Simulation summary

r²SCAN run on Zr4InC2Se (P-6m2), neutral Zr vacancy (site 1 of 2), 32-atom cell, from the pure elements finished: defect formation energy = 4.5 eV
rMS-RPBEl run on (010)-oriented Ga4Se3Te3 surface (Cm), 8.1 Å film finished: ionization energy = 5.5 eV
optB88-vdW run on LaSbO4 (I41/a) finished: mean electron mass = 0.47 m_e
r²SCAN run on LiIrBi2O6 (R3), neutral O vacancy (V_O) (next to 1 Ir), 30-atom cell finished: density of states within about 0.4 eV of the Fermi level = 0.420 states/eV per atom